At the LDA on r2SCAN+rVV10 geometries level, a free-standing (001) slab of monoclinic (P21/c) ZrO₂ with 4 cation layers (double-sided H₂O adsorption, 2 per side per 27 Å² cell) (remark: not checked against measurements) shows a ΔE vs. bulk m-phase (P21/c) and free H₂O at 0 K of -159.4 meV per cation.

At the r2SCAN on r2SCAN+rVV10 geometries level, an isolated slab with 6 metal-atom layers built from bulk ferroelectric Pca21 HfO₂ in the (010) orientation (top and bottom surfaces each with 1 adsorbed H₂O per 26 Å² cell, polar direction c) (remark: not checked against measurements) shows a ΔE vs. bulk m-phase (P21/c) and free H₂O at 0 K of 298.9 meV per cation and an energy of the parent bulk crystal relative to the bulk monoclinic (P21/c) phase of 61.7 meV per cation.

According to r2SCAN on r2SCAN+rVV10 geometries, an isolated slab with 8 metal-atom layers built from bulk ferroelectric Pca21 Hf₀.₅Zr₀.₅O₂ in the (110) orientation (polar axis along c, alternating Hf and Zr planes, 1 H₂O adsorbed per 37 Å² surface cell on each side) (remark: not checked against measurements) has a ΔE vs. bulk m-phase (P21/c) and free H₂O at 0 K of 282.6 meV per cation and an energy of the parent bulk crystal relative to the bulk monoclinic (P21/c) phase of 55.3 meV per cation.